Calculated properties

formula	space group	method	theoretical band gap [eV]
InGa15As12P4	R3m	r²SCANh	1.70
NaPt3Ga2	P6/mmm	r2SCAN	0.00